{"formula": "Hf5MoN6", "sg": "#12", "case": "H_i defect", "xc": "r²SCAN", "binding energy of an extra hydrogen atom to the host lattice [eV]": -1.10, "ΔV on adding one H atom [Å³]": 4.2, "change in total cell magnetisation on addition of one hydrogen atom [Bohr magnetons]": 0.00}
{"formula": "TaVC2", "sg": "I41/amd", "case": "interstitial H", "xc": "r²SCAN", "remark": "in a cell of 16 atoms", "binding energy of an extra hydrogen atom to the host lattice [eV]": -1.40, "ΔV on adding one H atom [Å³]": 3.6}
{"formula": "Mo20FeSi42", "sg": "Immm", "case": "interstitial H", "xc": "r²SCAN", "binding energy of an extra hydrogen atom to the host lattice [eV]": -1.23, "ΔV on adding one H atom [Å³]": 3.6, "change in total cell magnetisation on addition of one hydrogen atom [Bohr magnetons]": 0.01}
{"formula": "N43Zr32", "sg": "#2", "case": "H_i defect", "xc": "r²SCAN", "binding energy of an extra hydrogen atom to the host lattice [eV]": 1.97, "ΔV on adding one H atom [Å³]": 2.3, "change in total cell magnetisation on addition of one hydrogen atom [Bohr magnetons]": -1}
{"formula": "Sb3SnTi2", "sg": "#42", "case": "H_i defect", "xc": "r²SCAN", "binding energy of an extra hydrogen atom to the host lattice [eV]": -0.34, "ΔV on adding one H atom [Å³]": 5.7, "change in total cell magnetisation on addition of one hydrogen atom [Bohr magnetons]": 0.00}
{"formula": "CrN3Ti2", "sg": "#71", "case": "H_i defect", "xc": "r²SCAN", "binding energy of an extra hydrogen atom to the host lattice [eV]": -2.45, "ΔV on adding one H atom [Å³]": 4.5, "change in total cell magnetisation on addition of one hydrogen atom [Bohr magnetons]": 0.40}
{"formula": "ordered Ta0.5Nb0.5C", "sg": "#141", "case": "H_i defect", "xc": "r²SCAN", "binding energy of an extra hydrogen atom to the host lattice [eV]": -1.89, "ΔV on adding one H atom [Å³]": 3.5, "change in total cell magnetisation on addition of one hydrogen atom [Bohr magnetons]": 0.00}
{"formula": "Ge7Ni16Y6", "sg": "#225", "case": "H_i defect", "xc": "r²SCAN", "binding energy of an extra hydrogen atom to the host lattice [eV]": 1.21, "ΔV on adding one H atom [Å³]": -1.4, "change in total cell magnetisation on addition of one hydrogen atom [Bohr magnetons]": 0.00}
{"formula": "C4CrV3", "sg": "#221", "case": "H_i defect", "xc": "r²SCAN", "remark": "in a cell of 16 atoms", "binding energy of an extra hydrogen atom to the host lattice [eV]": -1.58, "ΔV on adding one H atom [Å³]": 3.5}
{"formula": "La6Pt45Y13", "sg": "#160", "case": "H_i defect", "xc": "r²SCAN", "binding energy of an extra hydrogen atom to the host lattice [eV]": 1.19, "ΔV on adding one H atom [Å³]": -1.2, "change in total cell magnetisation on addition of one hydrogen atom [Bohr magnetons]": 0.00}
{"formula": "In7Lu27N35Zr", "sg": "#146", "case": "H_i defect", "xc": "r²SCAN", "binding energy of an extra hydrogen atom to the host lattice [eV]": -1.33}
{"formula": "Be3Ir5Si2", "sg": "#19", "case": "H_i defect", "xc": "r²SCAN", "binding energy of an extra hydrogen atom to the host lattice [eV]": -0.62, "ΔV on adding one H atom [Å³]": 3.4, "change in total cell magnetisation on addition of one hydrogen atom [Bohr magnetons]": 0.00}
{"formula": "Al3Ir4Zn", "sg": "#47", "case": "H_i defect", "xc": "r²SCAN", "binding energy of an extra hydrogen atom to the host lattice [eV]": -0.98, "ΔV on adding one H atom [Å³]": 4.0, "change in total cell magnetisation on addition of one hydrogen atom [Bohr magnetons]": 0.00}
{"formula": "CoNi3Si8", "sg": "#221", "case": "H_i defect", "xc": "r²SCAN", "remark": "in a cell of 12 atoms", "binding energy of an extra hydrogen atom to the host lattice [eV]": -1.55, "ΔV on adding one H atom [Å³]": 4.4}
{"formula": "AlAs24Co7K", "sg": "#146", "case": "H_i defect", "xc": "r²SCAN", "binding energy of an extra hydrogen atom to the host lattice [eV]": -0.99, "ΔV on adding one H atom [Å³]": 5.0, "change in total cell magnetisation on addition of one hydrogen atom [Bohr magnetons]": 1.04}
{"formula": "CsTe4", "sg": "#14", "case": "H_i defect", "xc": "r²SCAN+rVV10", "binding energy of an extra hydrogen atom to the host lattice [eV]": -0.73, "ΔV on adding one H atom [Å³]": 25.6, "change in total cell magnetisation on addition of one hydrogen atom [Bohr magnetons]": 0.00}